First-principles data

- BaAg2InSn (space group I-4m2): PET-MAD-S 1.6 (machine-learned potential) bulk modulus 46 GPa
- BiGeV (space group I4mm): GGA-PBEsol bulk modulus 88 GPa
- TiMo2Si2C5 (space group R3m): PET-OMAD-S (machine-learned potential) bulk modulus 207 GPa
- Cd2MgS2Te (space group Imm2): GGA-PBEsol bulk modulus 52 GPa